DFT results

Ga$_4$PAsSb$_2$ (space group P-4m2), cell parameters taken from In$_4$PAsSb$_2$ by PBEsol -> wavenumber of the lowest-lying optical phonon at the Brillouin zone centre (negative if imaginary) 50.10 cm-1
V$_4$NiPd (space group Cmmm), +3% (001) biaxial strain by SevenNet-l3i5 (machine-learned potential) -> average volume per atom 13 Å³ per atom
Ta$_3$NbW$_2$Ag$_2$ (space group Pmm2) by r2SCAN -> intrinsic resistivity at 300 K 36 μΩ cm
K$_2$MoOF$_5$ (space group I4mm) by BEEF-vdW -> average volume per atom 18 Å³ per atom
CaZnN (space group P42/mmc) by r2SCAN -> average volume per atom 16 Å³ per atom
BaMgCuAs$_2$ (space group I-4m2) by WC -> calculated band gap 0.0 eV
BaInN (space group P4/nmm) by WC (remark: without LO-TO splitting) -> ω$_{max}$(Γ) 549 cm-1
AlB2-type ZrB$_2$, [0001], [1-100] shear strain component = +3% by PBEsol -> intrinsic resistivity at 300 K 5 μΩ cm; vs measured: unstrained ZrB2 (hexagonal, P6/mmm): resistivity = 9.2 μΩ cm
cubic HfO2 (space group Fm-3m) by WC (remark: without LO-TO splitting) -> ω$_{max}$(Γ) 586 cm-1; vs measured: HfO2 (monoclinic, P21/c): highest zone-centre phonon = 774 cm⁻¹ (highest Raman-active mode, Raman spectroscopy)
SnSiO$_4$ (space group P6$_3$) by r²SCAN+D3(BJ) -> average volume per atom 19 Å³ per atom
Ba$_2$SrNSb (space group P4/mmm) by r2SCAN -> average volume per atom 32 Å³ per atom
LaAg$_4$Al$_2$ (space group I4/mmm) by r²SCAN+D3(BJ)-ATM+SOC -> N(E) within ~0.2 eV of E$_F$ 0.394 states/eV per atom
ZrCoGe$_2$ (space group P4/nmm) by PBEsol -> N(E) within ~0.2 eV of E$_F$ 0.534 states/eV per atom, Hill shear modulus 86.52 GPa, VRH Young's modulus 215.3 GPa, C$_{11}$ 239.9 GPa, C$_{12}$ 97.78 GPa, C$_{13}$ 101.5 GPa
IrAsTe (space group Pmn21), -1% biaxial strain in the (100) plane by rSCAN -> average volume per atom 20 Å³ per atom
delta′-NbN, +0.8% strain applied along the [0001] axis by HSE06 -> calculated band gap 0.0 eV; vs measured: unstrained NbN (phase not stated): band gap = 0 eV (a metal, no gap)
Mg$_2$ZnCd$_3$Se$_3$Te$_3$ (space group Cm) by r2SCAN -> average bond length from Mg to its 4 closest atoms 2.695 angstrom, average bond length from Zn to its 4 closest atoms 2.573 angstrom
GaAl$_6$As$_7$ (space group I-4m2) by PBEsol (remark: doubtful) -> electron effective mass 0.32 mₑ
MgIrAgAl (space group F-43m), cell parameters taken from MgIrRhAl by rev-vdW-DF2 -> calculated band gap 0.0 eV
ZrGe (space group Cm), at 3 GPa by r2SCAN -> N(E) within ~0.2 eV of E$_F$ 0.451 states/eV per atom
Ag$_2$Al$_2$S$_2$TeSe (space group P1) by r2SCAN (remark: without LO-TO splitting) -> ω$_{max}$(Γ) 426 cm-1
Ca$_2$SeH$_2$ (space group I4/mmm) by r2SCAN -> average volume per atom 17 Å³ per atom
Sc6BiAs2Se3 (space group C2/m) by PBEsol (remark: without LO-TO splitting) -> ω$_{max}$(Γ) 297 cm-1
Mg$_5$ZnO$_6$ (space group P-3m1), 10 GPa by PBEsol+D3 -> calculated band gap 4.0 eV
Pd9InSn2 (space group P-3m1) by rev-vdW-DF2 (remark: doubtful: it includes the strain energy of another functional's geometry) -> formation energy per atom -0.4 eV/atom